Formula; Space group; Case; Method; Remark; Result
(0001) surface of β-Si₃N₄ covered by 6.0 NH₂ and 6.0 NH per nm²; -; reaction N-H* + B2H6 → N-B2H5* + H2 (first ligand exchange), A = 1.50 nm² per surface cell; HSE06-D3(BJ)//r2SCAN+rVV10; "r2SCAN+rVV10 missed its lab check on barriers; a higher saddle may lie on the way; other bonds change too; the saddle covers only a later part of the step"; "E_a (relative to the path's starting point) 1.73 eV; apparent barrier referenced to separated reactants 0.85 eV; reverse barrier from the adsorbed products 1.64 eV"
gas-phase dissociation SiHEt⁻ → SiH + C2H5⁻; -; -; ωB97M-V//ωB97X-D3(BJ); not checked against measurements; energy change on dissociation at 0 K 3.92 eV
polar orthorhombic (Pca21) Hf0.5Zr0.5O2 with Ba on 9.38% of the cation sites and compensating vacancies on 4.69% of the O sites; -; stress-free, one quasi-random Zr15Hf14Ba3O61 cell, single domain, axis 1 the long one and 3 along the polarization as counted from fluorite; DFT (LDA); "not checked against measurements; a more distorted form of the stress-free polar phase is lower"; "piezoelectric stress coefficient e33 -2.55 C m⁻²; piezoelectric stress coefficient e31 0.54 C m⁻²; piezoelectric stress coefficient e32 -3.13 C m⁻²; piezoelectric stress coefficient e15 0.04 C m⁻²; piezoelectric stress coefficient e24 0.49 C m⁻²"
the aqueous half-reaction [MoO2(OH)(H2O)3]⁺ + H⁺ + e⁻ ⇌ [MoO(OH)2(H2O)3]⁺; -; -; LC-ωPBE-D3(BJ)/SMD//B3LYP-D4 with no outer waters; "the same calculation in ωB97M-V/SMD missed its lab check; the method's mean absolute error on like measurements is 0.44 V"; standard electrode potential relative to the standard hydrogen electrode (SHE) 0.47 V
low-density amorphous InGaZnO₄ (4.75 g/cm³); -; "O atom (bonded to 1 In and 2 Zn; 2.79 Å from the defect) at an O vacancy (charge 0; the missing O was bonded to 2 Ga and 1 Zn; nearest metals Ga at 2.1 Å, Ga at 2.4 Å, Zn at 2.6 Å, In at 3.6 Å and In at 3.6 Å)"; DFT-r2SCAN; "not checked against measurements; a learned potential made the glass; with the core hole its sign may differ"; "initial-state O 1s binding energy relative to the average for oxygen in the defect-free film 0.01 eV; initial-state O 1s core-level shift (CLS) from the same atom's binding energy in the pristine structure 0.25 eV"
a-In-Zn-O (cation ratio In:Zn = 1:3); -; "O atom (bonded to 4 Zn; 2.62 Å from the defect) at interstitial H (charge -1; as H on metal; nearest metals Zn at 1.7 Å, Zn at 1.7 Å, In at 2.6 Å, Zn at 2.8 Å and Zn at 3.0 Å)"; HSE06 on r2SCAN geometries; "such values missed their lab check; a learned potential made the glass; usually not the lowest form at this charge; includes a lasting rearrangement of the glass"; ¹⁷O quadrupolar coupling constant C_Q 3.14 MHz
diffusive transport of boron along the Σ3[11̄0](112) symmetric tilt GB in molybdenum (bcc); -; -; DFT-r2SCAN; this method missed its lab check; "Q ∥ [11̄0] (incl. any defect formation) 1.80 eV; Q ∥ [111̄] (incl. any defect formation) 1.86 eV; minimum activation energy over directions, referenced to bulk diffusion 0.52 eV; activation energy in the easiest direction minus the bulk value, plus the segregation energy -0.80 eV"
Ir (iridium); No. 225; Cl on a lattice site; RPBE + defect scattering theory; -; residual resistivity increase per at.% of defects, dilute limit 5.17 μΩ cm per at.%
MoOCl₄ on partially silylated alpha-cristobalite SiO₂(101) with 2.4 OSiMe3 and 2.4 OH per nm²; -; adsorbed without dissociation, 0.61/nm²; ωB97M-V//r2SCAN+rVV10; "not checked against measurements; one of several forms of this termination"; adsorption energy E_ads (negative = exothermic) -0.61 eV
B20-structured CoSi(001) / TiN(111) (N-terminated) coincidence interface containing interstitial F; -; one solute atom per 1.15 nm², with TiN strained 1.5% and -2.4% to fit a 6:15 surface-cell match at 0° rotation; RPBE; "the same calculation in r2SCAN missed its lab check; an idealized interface, with no sites tried inside the TiN; the host has moments that may be an artifact; the interface was relaxed in a higher electronic state"; ΔW_sep per solute atom (Rice-Wang), solute on the TiN fracture surface, negative for embrittlement -3.52 eV
single Cu atom on a freestanding h-BN sheet, one layer thick, with one N atom removed; -; -; RPBE on r2SCAN+rVV10 geometries; "not checked against measurements; leaving the opening costs more"; "through-layer migration barrier for an atom landing on the upper face, relative to its landing site 2.65 eV; bottom-to-top penetration barrier (E_b) from the as-landed adsorbed state 2.65 eV"
gas-phase reaction Zn(NEt2)2 → ZnH(NEt2) + EtN=CHMe; -; -; ωB97M(2)//PBE0-D3(BJ); not checked against measurements; molar enthalpy of reaction, Δ_rH_m, at 298 K 90.3 kJ mol⁻¹
gas-phase reaction Al(CH3CH(CH3)O)(C2H5)2 → Al(CH3CH(CH3)O)(C2H5) + C2H5; -; -; PBE0-D3(BJ); not checked against measurements; "298 K enthalpy of reaction 301.4 kJ mol⁻¹; reaction entropy ΔS at T = 298 K and p = 1 bar 194 J/(mol K)"
the reaction cyclo[CH(SiH)CHCHCHCH]* → (Cp)* + SiH* on Si-terminated ZrSi2(021) (axes c < a < b); -; -; rev-vdW-DF2; not checked against measurements; reaction energy for separately adsorbed reactants and products -0.43 eV
TaSi₂(101̄2) slab with one Ag atom substituted at the Ta site 1.2 Å below its Si-terminated surface; -; Ag moves off-site on relaxation; rev-vdW-DF2; this method missed its lab check on pure metals; "E_sub (Ag replacing Ta, solid Ag and Ta as references) 1.76 eV; segregation energy relative to the equivalent site 4.2 Å below the surface (negative if this site is favored) -1.89 eV"
polar Pca2₁ HfO₂ containing Ba on 6.25% of cation sites together with compensating O-site vacancies on 3.12% of O sites; -; (001)-oriented film at 0% biaxial strain, single Hf₃₀Ba₂O₆₂ special quasirandom structure; r2SCAN+rVV10; -; "mean Z* of Ba 2.86 e; mean Z* of Hf 5.16 e; mean Z* of O -2.59 e"